Calculated properties

r2SCAN gives RuZrSi (P6̄2m) a magnetic moment of 0.00 μB per atom.

r2SCAN+rVV10 predicts that PtRb₃CsH₄ (I4mm) has a magnetic moment of 0.00 μB per atom.

HSE06 predicts that BiCaNa (P4/nmm) has a magnetic moment of 0.00 μB per atom.

PBEsol gives InHf₃C (Pm3̄m) a magnetic moment of 0.00 μB per atom.

r2SCAN predicts that Zr₂AcCsO₆ (Pmma) has a magnetic moment of 0.00 μB per atom.

r2SCAN+D4 gives TiO(C2O4) (Imm2) a magnetic moment of 0.00 μB per atom.

r2SCAN predicts that Ir₂MgSc (Fm3̄m) has a magnetic moment of 0.00 μB per atom.

r2SCAN+rVV10 gives Th2AsO5F (P-1) a magnetic moment of 0.00 μB per atom.

r2SCAN predicts that BeK₂SiSe₄ (I4̄2m) has a magnetic moment of 0.00 μB per atom.

r2SCAN predicts that Ga₃Re (P4₂/mnm) has a magnetic moment of 0.00 μB per atom.

r2SCAN+rVV10 gives Cd2CSe2Br4 (P2/m) a magnetic moment of 0.00 μB per atom.

r2SCAN gives LaAcNi4P4 (Cmmm) a magnetic moment of 0.00 μB per atom.